Simulation summary

According to r2SCAN+rVV10, a polar orthorhombic Hf0.5Zr0.5O2(111) thin film (space group Pca2_1) with rhodium (111) top and bottom electrodes shorted together (6 cation planes thick, ordered alloy, fcc Rh strained to fit the film, abrupt single-domain model, polarization counted from cubic fluorite, with 1 O added for each outermost cation at its top interface, polarized away from the top interface, at the interface that the polarization points away from) (remark: not checked against measurements; the film reconstructed here) has an areal density of contacts between oxygen in the film and rhodium in the electrode of 33.1 per nm², a length of the shortest contact between oxygen in the film and rhodium in the electrode of 1.97 angstrom, an avg. contact length, film O to electrode Rh of 2.01 angstrom, an areal density of contacts between hafnium in the film and rhodium in the electrode of 4.4 per nm², a length of the shortest contact between hafnium in the film and rhodium in the electrode of 3.58 angstrom and an avg. contact length, film Hf to electrode Rh of 3.68 angstrom. According to r2SCAN+rVV10, a shorted capacitor of monoclinic (P21/c) ZrO2 (001) between Rh(110) electrodes (8 cation planes thick, clamped to the polar phase's lattice, twofold axis a along the polar phase's long axis, fcc Rh strained to fit the film, abrupt single-domain model, at the wider of its two interfaces) (remark: not checked against measurements) has an areal density of contacts between oxygen in the film and rhodium in the electrode of 8.8 per nm², a length of the shortest contact between oxygen in the film and rhodium in the electrode of 1.97 angstrom, an avg. contact length, film O to electrode Rh of 2.12 angstrom, an areal density of contacts between zirconium in the film and rhodium in the electrode of 21.3 per nm², a length of the shortest contact between zirconium in the film and rhodium in the electrode of 2.79 angstrom and an avg. contact length, film Zr to electrode Rh of 3.27 angstrom.